Computed values

1. B2 LiAg: PBEsol+U (remark: doubtful) mean carrier speed at the Fermi energy 9.902 10⁵ m/s
2. Fe2CoNi in Cmmm: GGA-PBEsol mean carrier speed at the Fermi energy 3.025 10⁵ m/s, maximum spin magnetic moment on a single atom 2.580 Bohr magnetons